First-principles data

## ZnMnIn₄O₈ in F4̄3m
r²SCAN+U results
highest magnetic moment on any atom: 4.13 μB
saturation magnetic polarisation J_s: 0.00 T
magnetic energy difference ΔE = E_other − E_FM (lowest-energy other order): -1 meV per magnetic atom

## tetragonal SrCuO₂
r²SCAN+U results
highest magnetic moment on any atom: 0.54 μB
saturation magnetic polarisation J_s: 0.00 T

## TlCrV₃O₈ in Cm
r²SCAN+U results
remark: the magnetic order is undecided
highest magnetic moment on any atom: 2.39 μB
saturation magnetic polarisation J_s: 0.48 T
magnetic energy difference ΔE = E_other − E_FM (lowest-energy other order): 1 meV per magnetic atom

## BaMn2OTe2 in Pmmn
r²SCAN+rVV10 results
highest magnetic moment on any atom: 3.66 μB
saturation magnetic polarisation J_s: 0.00 T
magnetic energy difference ΔE = E_other − E_FM (lowest-energy other order): -196 meV per magnetic atom

## Bi4Ta18O13 in P4/mmm
DFT-r2SCAN results
remark: the magnetic order is undecided
highest magnetic moment on any atom: 0.10 μB
saturation magnetic polarisation J_s: 0.01 T
absolute value of the spin polarization at E_F: 3 %
magnetic energy difference ΔE = E_other − E_FM (lowest-energy other order): 1 meV per magnetic atom

## FeAu2CrO4 in R-3m
r²SCAN+U results
remark: the magnetic order is undecided
highest magnetic moment on any atom: 3.98 μB
saturation magnetic polarisation J_s: 0.36 T
magnetic energy difference ΔE = E_other − E_FM (lowest-energy other order): -4 meV per magnetic atom

## MnPt₃O₈ in R3̄m
DFT-HSE06 results
highest magnetic moment on any atom: 2.68 μB
saturation magnetic polarisation J_s: 0.00 T
magnetic energy difference ΔE = E_other − E_FM (lowest-energy other order): -9 meV per magnetic atom

## Cu3Mn3S8 in R-3m
DFT-r2SCAN results
highest magnetic moment on any atom: 3.21 μB
saturation magnetic polarisation J_s: 0.40 T
absolute value of the spin polarization at E_F: 64 %
magnetic energy difference ΔE = E_other − E_FM (lowest-energy other order): 38 meV per magnetic atom

## Ni₅Zn₃ in Cmmm
DFT-r2SCAN results
highest magnetic moment on any atom: 0.44 μB
saturation magnetic polarisation J_s: 0.14 T
absolute value of the spin polarization at E_F: 51 %
magnetic energy difference ΔE = E_other − E_FM (lowest-energy other order): 40 meV per magnetic atom

## VNiH₃ in Cmcm
DFT-r2SCAN results
highest magnetic moment on any atom: 1.29 μB
saturation magnetic polarisation J_s: 0.00 T
absolute value of the spin polarization at E_F: 0.00 %

## AuRhS₂ in Pmmm
DFT-r2SCAN results
remark: the magnetic order is undecided
highest magnetic moment on any atom: 0.18 μB
saturation magnetic polarisation J_s: 0.00 T
absolute value of the spin polarization at E_F: 0.00 %
magnetic energy difference ΔE = E_other − E_FM (lowest-energy other order): -3 meV per magnetic atom

## Cu₂AlO₄ in P2/m
r²SCAN+U results
highest magnetic moment on any atom: 0.71 μB
saturation magnetic polarisation J_s: 0.00 T
magnetic energy difference ΔE = E_other − E_FM (lowest-energy other order): -3 meV per magnetic atom

## K₃Na₃Ni₄O₈ in P1
r²SCAN+U results
remark: the magnetic order is undecided
highest magnetic moment on any atom: 0.77 μB
saturation magnetic polarisation J_s: 0.09 T
magnetic energy difference ΔE = E_other − E_FM (lowest-energy other order): -0.1 meV per magnetic atom

## orthorhombic CaVO₃ in Pnma
r²SCAN+U results
highest magnetic moment on any atom: 0.75 μB
saturation magnetic polarisation J_s: 0.00 T
magnetic energy difference ΔE = E_other − E_FM (lowest-energy other order): -35 meV per magnetic atom